First-principles data

| compound | space group | case | method | remark | result |
|---|---|---|---|---|---|
| MgTe | P4_2/mnm | - | DFT-PBEsol | - | lowest optical-branch frequency at the BZ center (negative for an imaginary mode) 12.73 1/cm; mean high-frequency relative permittivity 5.341; orientationally averaged refractive index in the long-wavelength limit 2.311; optical birefringence (extraordinary minus ordinary) -0.002 |
| MnCo2Sn3 | Cmmm | (100) biaxial strain, ε∥ = +2%, ε⊥ = 0 | DFT-r2SCAN | - | calculated bandgap 0.0 eV |
| Hf4RhZn | P4/mmm | +2% biaxial strain parallel to (001) | PBEsol+DMFT | - | largest long-lived d-shell local moment in the paramagnetic state 0.045 μ_B; largest equal-time local magnetic moment of any d shell 1.220 μ_B; mass enhancement factor 1.016 |
| orthorhombic SiS2 | Ibam | +3% [100] uniaxial strain | PET-MAD-S 1.6+D3(BJ) (machine-learned potential) | - | lowest optical-branch frequency at the BZ center (negative for an imaginary mode) 72.36 1/cm |
| Ba3Mg5Ge4 | P-43m | - | SOGGA | doubtful: it includes the strain energy of another functional's geometry | E_mix (ref. Mg2Ge and Ba2Ge, both Fm-3m) 71.83 meV atom⁻¹ |
| Ga4PAs2Sb | P-4m2 | - | DFT (LDA) | - | lowest optical-branch frequency at the BZ center (negative for an imaginary mode) 48.54 1/cm |
| β-CuCNS | P6_3mc | -1% biaxial strain parallel to (10-10) | DFT-r2SCAN | - | static relative permittivity 5 |
| Hg2STe | P-4m2 | +2% biaxial strain parallel to (001) | DFT-PBEsol | - | energy relative to the unstrained structure 2.946 meV atom⁻¹; half-trace of the in-plane stress tensor (compression negative) 0.786 GPa |
| CaFe2Al3 | P4/mmm | - | r²SCAN+rVV10 | doubtful: it includes the strain energy of another functional's geometry | enthalpy of formation -0.2 eV per atom |
| CaMn2NAs | Cmcm | - | PET-OMat-S (machine-learned potential) | not the ground state | enthalpy of formation -0.7 eV per atom |
| Ta4W2Mo3 | P-3m1 | - | DFT-r2SCAN | - | volume 17 Å³ per atom |
| ZrGe4SiN8 | R3m | - | vdW-DF | - | calculated lowest direct band-gap energy E_dir 1.405 eV |